Computed values

| Formula | Symmetry | Functional | ω_p [eV] | Root-mean-square Fermi velocity [×10⁵ m/s] | Bulk resistivity × electron mean free path [×10⁻¹⁶ Ω m²] | Smallest intraband plasma frequency [eV] | Highest plasma frequency ω_p in any direction [eV] | Figure of merit ρλ along the optimal transport axis [×10⁻¹⁶ Ω m²] |
|---|---|---|---|---|---|---|---|---|
| Ni14PtZn | Amm2 | DFT-r2SCAN | 5.14 | 3.22 | 8.28 | 4.91 | 5.31 | 8.01 |